{"compound": "InAl3O6", "space_group": "Cm, no. 8", "method": "PBEsol", "crystallographic density Dx [g/cm³]": 4.575, "average nearest-neighbor distance [Å]": 1.823, "lattice parameter along the a axis [Å]": 12.24, "length of lattice vector b [Å]": 3.047, "c lattice constant [Å]": 5.825, "lattice angle β of the conventional cell [degrees]": 103.0}
{"compound": "InSc3O6", "space_group": "Cm, no. 8", "method": "PBEsol", "crystallographic density Dx [g/cm³]": 4.711, "average nearest-neighbor distance [Å]": 2.037, "lattice parameter along the a axis [Å]": 11.88, "length of lattice vector b [Å]": 3.170, "mean distance between the Sc site and its first-shell neighbors [Å]": 2.091}
{"compound": "h-scandium(III) nitride", "space_group": "P6_3/mmc, no. 194", "experiment": "ScN (cubic, Fm-3m): density = 4.21 g/cm³ (theoretical (fully dense) density)", "method": "PBEsol", "crystallographic density Dx [g/cm³]": 3.728, "average nearest-neighbor distance [Å]": 2.131, "lattice parameter along the a axis [Å]": 3.690, "c lattice constant [Å]": 4.453, "average nearest-neighbor distance at the 4-coordinate Sc site [Å]": 2.155}
{"compound": "Al5P2As3", "space_group": "R3m, no. 160", "method": "PBEsol", "crystallographic density Dx [g/cm³]": 3.203, "average nearest-neighbor distance [Å]": 2.407, "lattice parameter along the a axis [Å]": 3.954, "average nearest-neighbor distance at the 4-coordinate Al site [Å]": 2.422}
{"compound": "vanadium(III) nitride (VN)", "space_group": "P-62m, no. 189", "experiment": "VN (face-centred cubic, Fm-3m): density = 6.1 g/cm³", "method": "PBE", "crystallographic density Dx [g/cm³]": 5.769, "average nearest-neighbor distance [Å]": 1.933, "lattice parameter along the a axis [Å]": 4.914, "c lattice constant [Å]": 2.682, "min. NN distance for V [Å]": 1.881}
{"compound": "Cu3Al", "space_group": "P6_3/mmc, no. 194", "method": "r2SCAN", "crystallographic density Dx [g/cm³]": 7.485, "average nearest-neighbor distance [Å]": 2.564, "lattice parameter along the a axis [Å]": 5.166, "c lattice constant [Å]": 4.178, "min. NN distance for Cu [Å]": 2.561}
{"compound": "GaBNSb", "space_group": "R3m, no. 160", "method": "rev-vdW-DF2", "crystallographic density Dx [g/cm³]": 5.836, "average nearest-neighbor distance [Å]": 1.859, "lattice parameter along the a axis [Å]": 3.494, "c lattice constant [Å]": 17.46, "mean distance between the B site and its first-shell neighbors [Å]": 1.540}
{"compound": "Al4SeS3", "space_group": "P-6m2", "method": "PBE+D3(BJ)", "crystallographic density Dx [g/cm³]": 2.651, "average nearest-neighbor distance [Å]": 2.348, "lattice parameter along the a axis [Å]": 3.592, "c lattice constant [Å]": 31.73}
{"compound": "BaCaSn2O6", "space_group": "P4/mmm", "method": "PBEsol", "crystallographic density Dx [g/cm³]": 6.253, "average nearest-neighbor distance [Å]": 2.194, "lattice parameter along the a axis [Å]": 4.080, "c lattice constant [Å]": 8.150, "average nearest-neighbor distance at the 6-coordinate Sn site [Å]": 2.040}
{"compound": "sodium aluminum molybdate (NaAlMo2O8)", "space_group": "P2, no. 3", "experiment": "NaAlMo2O8 (monoclinic, C2/c): density = 3.638 g/cm³ (theoretical density from crystal structure)", "method": "PBE", "crystallographic density Dx [g/cm³]": 4.559, "average nearest-neighbor distance [Å]": 1.860, "lattice parameter along the a axis [Å]": 4.706, "length of lattice vector b [Å]": 5.785, "c lattice constant [Å]": 4.949, "lattice angle β of the conventional cell [degrees]": 90.02}
{"compound": "Ge3SSeTe", "space_group": "Imm2, no. 44", "method": "PBE", "crystallographic density Dx [g/cm³]": 5.227, "average nearest-neighbor distance [Å]": 2.657, "lattice parameter along the a axis [Å]": 3.972, "length of lattice vector b [Å]": 5.761, "c lattice constant [Å]": 12.68, "average nearest-neighbor distance at the 6-coordinate Ge site [Å]": 2.909}
{"compound": "CoPt2Ni9", "space_group": "P4/mmm, no. 123", "method": "PBE", "crystallographic density Dx [g/cm³]": 11.48, "average nearest-neighbor distance [Å]": 2.517, "lattice parameter along the a axis [Å]": 3.619, "c lattice constant [Å]": 10.79, "average nearest-neighbor distance at the 12-coordinate Co site [Å]": 2.503}